Computed values

Task: estimate the r2SCAN result for CsBaC2O6 [C2/c].
Answer: mean Bader charge (Cs) 0.91 e, mean Bader charge (Ba) 1.71 e, mean Bader charge (C) 2.39 e and mean Bader charge (O) -1.23 e

Task: estimate the HSE06 result for WCu6SiS8 [P6_3mc].
Answer: theoretical band gap with spin-orbit coupling 2.15 eV

Q: What does r²SCAN+U give for RbPu2Br6 [P-31m]?
A: The site moments (Pu) is 5.21 μB.

Task: estimate the r2SCAN result for Sc3ZrRh [C2/m].
Answer: resistivity times mean free path along worst axis 33.1 ×10⁻¹⁶ Ω m² and spin polarisation of current 8 %

Task: estimate the r2SCAN result for Ga3Cu4PtLa2 [P-4m2].
Answer: plasma frequency 4.50 eV, rms Fermi velocity 5.15 ×10⁵ m/s, resistivity times mean free path 13.3 ×10⁻¹⁶ Ω m², lowest plasma frequency 3.15 eV, highest plasma frequency 5.04 eV and resistivity times mean free path along best axis 10.8 ×10⁻¹⁶ Ω m²

Task: estimate the r²SCAN+rVV10 result for CH5S [Cc].
Answer: nearest neighbours (C–H) 1.09 Å and nearest neighbours (H–S) 1.35 Å

Task: estimate the r²SCAN+U result for CoMgY2O6 [P2_1/c].
Answer: mean spins with what they induce (Co) 1 μB

Q: What does r2SCAN give for SnAu3Mg2La3 [Amm2]?
A: The electrons per atom (filled shells, Sn 5s) is 1.5, the band centre from the Fermi level (filled shells, Sn 5s) is -7.19 eV, the electrons per atom (filled shells, Sn 5p) is 3.2 and the band centre from the Fermi level (filled shells, Sn 5p) is -2.11 eV.